Compound; System; Theory; Remark; Result
gas-phase dissociative electron attachment e⁻ + ZnEt(NEt2) → ZnEt + NEt2⁻; -; r2SCAN-D4//ωB97X-D3(BJ); not checked against measurements; thermodynamic energy threshold E_thr at 0 K 2.22 eV
copper–iridium neutral-atom pair in isolation; lowest-energy state found, ratio of the interatomic potential to the unscreened nuclear repulsion; scalar-relativistic r2SCAN; "not checked against measurements; lacks spin-orbit coupling, which matters here"; "screening function φ(1 Å) 0.00483; screening function φ(1.1 Å) 0.00325; screening function φ(1.2 Å) 0.00217; screening function φ(1.3 Å) 0.00143; screening function φ(1.4 Å) 0.000928; screening function φ(1.5 Å) 0.000583"